First-principles data

Calculations on TiMoS2Se2 in P3m1 (+1.5% uniaxial strain along [11-20]) with MGGAC yield a density of states within about 0.2 eV of the Fermi level of 0.246 states/eV per atom.

Calculations on AgZn2InSe4 in Pm with DFT-r2SCAN yield a lowest optical phonon at the zone centre (negative if imaginary) of 11.29 cm⁻¹.

Calculations on RbPbBi in P6_3mc (on the lattice of RbSnBi) with DFT-r2SCAN yield a shear modulus (Hill average) of 11.52 GPa, a Young's modulus (Hill average) of 29.53 GPa, an elastic constant C11 of 40.37 GPa, an elastic constant C12 of 18.79 GPa and an elastic constant C13 of 14.29 GPa.

With DFT-PBEsol, we obtain for CrTi2HfN4 in Cmmm a density of states within about 0.2 eV of the Fermi level of 0.396 states/eV per atom, a spin polarisation near the Fermi level of -17.83 %, a shear modulus (Hill average) of 186.2 GPa, a Young's modulus (Hill average) of 459.8 GPa, a largest spin moment on one atom of 1.451 μB and a Poisson's ratio (Hill average) of 0.235.

Calculations on Rb2TiBr5 in P4/mmm with DFT-PBEsol yield a volume of 34.8 Å³/atom.

Calculations on Li2HgSiSSe3 in Cm (Cm order with 50% unlike pairs) with vdW-DF2 (remark: doubtful: it includes the strain energy of another functional's geometry) yield an energy relative to the Cm order with 67% unlike pairs of 15.47 meV/atom.

Calculations on Ga5Al3Se5S3 in P3m1 (+1.5% uniaxial strain along [1-100]) with SevenNet-l3i5+D3(BJ) (machine-learned potential) yield an energy relative to the unstrained cell of 1.208 meV/atom and a uniaxial stress, positive in tension of 1.108 GPa.

Calculations on Ca3Ni7SiGe in R-3m (R-3m order with 100% unlike pairs) with DFT-r2SCAN yield a density of states within about 0.4 eV of the Fermi level of 0.548 states/eV per atom and an energy relative to the R3m order of 0.064 meV/atom.

Calculations on CdGa2Te4 in P-42m with DFT-r2SCAN yield a median energy of the optical transitions of 4.194 eV.

Calculations on Ni5Ge2Si3 in P2/m with DFT-PBEsol yield a mean distance from the Ni site to its first shell of neighbours of 2.634 Å.

With DFT-r2SCAN, we obtain for Zr2Cr2CN3 in Imm2 (remark: doubtful: it includes the strain energy of another functional's geometry) an energy of formation of -0.81 eV/atom.

With HSE12, we obtain for ZrBi in P213 (remark: without LO-TO splitting) a top optical phonon of 190 cm-1.

Calculations on Ti2MnIr2PdGa2 in P-4m2 with PET-OMat-S (machine-learned potential) (remark: without LO-TO splitting) yield a top optical phonon of 304 cm-1.

Calculations on CuBS2 in P21 (+1.5% uniaxial strain along [001]) with DFT (LDA) (remark: doubtful) yield a mean electron mass of 1.79 m_e.

With DFT (LDA), we obtain for Ba3Pb5O8 in I4mm (remark: doubtful: it relaxed to a cell whose proportions differ from the given one's by over 8%) an energy of formation of -1.92 eV/atom.

With DFT-PBEsol, we obtain for La2Au6Si in P-3m1 an elastic constant C33 of 155.9 GPa, an elastic constant C44 of 31.64 GPa, a Poisson's ratio (Hill average) of 0.414, a longitudinal speed of sound in a polycrystal of 3.234 km/s, a transverse speed of sound in a polycrystal of 1.240 km/s and an elastic Debye temperature of 152.9 K.